Calculated properties

Crystal & System & Functional & Remark & Result \\
\hline
MoO$_{2}$Cl$_{2}$/Si$_{2}$Cl$_{6}$/H$_{2}$ thermal ALD of MoSi$_{2}$ on Si-terminated hexagonal MoSi$_{2}$(10$\bar{1}$1) & doses: 10 Pa for 2 s then 100 Pa for 10 s then 100 Pa for 10 s, with 5 s purges & a mean-field microkinetic model on optB88-vdW//rev-vdW-DF2 (worse than guessing on published processes) & this model missed its lab check; some by-products' volatility is assumed; saturation is unsure, as dense layers rebuild the surface; no growth of MoSi2, with solid SiO2 favoured; that may be false, as this functional puts deposition too far uphill & net Mo atom uptake per ALD cycle at 400 °C 0.00 atoms/nm²; net Si atom uptake per ALD cycle at 400 °C 0.00 atoms/nm² \\
AB-type thermal ALD of Mo on the Mo(110) surface with A = MoBr$_{4}$ and B = AlH$_{3}$(N(CH$_{3}$)$_{3}$) & doses: 10 Pa for 2 s then 100 Pa for 10 s, with 5 s purges & a mean-field microkinetic model on r2SCAN+rVV10//rev-vdW-DF2 (worse than guessing on published processes) & this model missed its lab check; some by-products' volatility is assumed; saturation is unsure, as dense layers rebuild the surface; the cycles deposit an excess of the co-reactant's metal, with solid Mo3Al8 favoured; the co-reactant alone keeps depositing its own metal & net Mo atom uptake per ALD cycle at 100 °C 0.0051 atoms/nm² \\
Mo5Si3-on-Mo5Si3(110) thermal ALD (Si-terminated starting surface, Mo(CO)6 pulse then SiH3Cl pulse) & doses: 10 Pa for 2 s then 100 Pa for 10 s, with 5 s purges & a mean-field microkinetic model on r2SCAN+rVV10//rev-vdW-DF2 (worse than guessing on published processes) & this model missed its lab check; growth from the precursor alone may be false; the model has no sink for the precursor's carbon, so any that stays limits growth; some by-products' volatility is assumed; unlimited, CVD-like growth from an endless supply of gas, off the film's composition & net Mo atom uptake per ALD cycle at 400 °C 0.21 atoms/nm²; net Si atom uptake per ALD cycle at 400 °C 0.43 atoms/nm² \\